According to PBE, ordered ZrCoP0.5Sb0.5 in R3m (remark: doubtful) has a hole conductivity effective mass (directional harmonic mean) of 0.907 m₀.